First-principles data

crystal, space group, system, method, ionization energy [eV]
Ga₂BN₃ (1 0 0), #44, 4.4-Å-thick slab, r²SCAN, 5.54
Ir2InO6, P-31m, "(11-20) surface, 5.1 Å film", HSE06, 6.16